Simulation summary

rev-vdW-DF2 gives the band of the Hf-O stretch of OH bonded to Hf (mixed with the bend of OH bonded to Hf; the 2nd highest in wavenumber of 3 such; one mode per cell) at the reacting site before the step Hf-O-H* + TiCl4 → Hf-O-TiCl3* + HCl (earlier: HfCl4 binds at O-H and loses Cl as HCl, then H2O replaces the grafted group's Cl with OH, releasing HCl (three times)) on OH-terminated α-cristobalite SiO2(101) with 4.9 single Si-OH groups per nm² (1.6 nm² cell) a mean length of the bonds involved in the stretch of 1.998 Å.
r2SCAN+rVV10 predicts that the band of the symmetric C-H stretch of CH3 bonded to N (3 modes per cell) at the reacting site after the step Ta(NMe2)5 → Ta(NMe2)4* + NMe2* on bare Ru(0001) (1.0 nm² cell) (remark: the product may have lower forms) has a mean length of the bonds involved in the stretch of 1.103 Å and a bond-parallel Cartesian force constant k_∥ between the two bonded atoms of 26.6 eV/Å².